First-principles data

indium vanadate in Pnma by r2SCAN+rVV10 => formation energy from the elements -2.30 eV/atom